Computed values

With DFT (r2SCAN), we obtain for Sr5Ti2N6 [C2/c] a 3d orbital population per Ti atom (occupied states) of 2.5, a VBM-referenced center of mass of the occupied Ti 3d partial DOS of -1.86 eV, a 2p orbital population per N atom (occupied states) of 4.5 and a VBM-referenced center of mass of the occupied N 2p partial DOS of -1.32 eV.
Calculations on La3Ir2Zn4 [C2/m] with DFT (r2SCAN) yield a 3d orbital population per Zn atom (occupied states) of 9.9 and an occupied Zn 3d band centre relative to EF of -7.43 eV.
Calculations on Sc3AgGa12 [P4/mmm] with DFT (r2SCAN) yield a 4p orbital population per Ga atom (occupied states) of 2.1 and an occupied Ga 4p band centre relative to EF of -4.04 eV.
With DFT (r2SCAN), we obtain for VGaAl [I4/mmm] a 3p orbital population per Al atom (occupied states) of 2.1 and an occupied Al 3p band centre relative to EF of -3.80 eV.
Calculations on TaV2Te6 [C2/m] with r²SCAN+rVV10 yield a 5p orbital population per Te atom (occupied states) of 4.3 and an occupied Te 5p band centre relative to EF of -2.90 eV.
Calculations on Lu5Tl3 [P63/mcm] with DFT (r2SCAN) yield a 6p orbital population per Tl atom (occupied states) of 2.6 and an occupied Tl 6p band centre relative to EF of -1.65 eV.
Calculations on K3U4O12 [R-3m] with r²SCAN+U yield a 3p orbital population per K atom (occupied states) of 6.0, a VBM-referenced center of mass of the occupied K 3p partial DOS of -12.62 eV, a 6d orbital population per U atom (occupied states) of 1.6, a VBM-referenced center of mass of the occupied U 6d partial DOS of -3.77 eV, a 5f orbital population per U atom (occupied states) of 2.5 and a VBM-referenced center of mass of the occupied U 5f partial DOS of -1.84 eV.
Calculations on CaLaPdGe2 [C2/m] with DFT (r2SCAN) yield a 5d orbital population per La atom (occupied states) of 2.1, an occupied La 5d band centre relative to EF of -2.25 eV, a 4f orbital population per La atom (occupied states) of 0.2, an occupied La 4f band centre relative to EF of -1.63 eV, a 4d orbital population per Pd atom (occupied states) of 9.3 and an occupied Pd 4d band centre relative to EF of -3.17 eV.